With DFT-PBEsol, we obtain for In2Al5N6As (R3m) a calculated band gap of 0.00 eV.
Calculations on Ge4Sb2S7 (R-3m, rhombohedral) (uniaxial [1-100] strain of -2%) with r2SCAN+rVV10 yield a lattice constant a of 3.781 Å, a lattice constant c of 65.63 Å, a density of 4.595 g/cm³, a mean distance to the nearest neighbour of 2.643 Å, a shortest distance from Ge to its first shell of neighbours of 2.644 Å and a longest distance from Ge to its first shell of neighbours of 2.706 Å.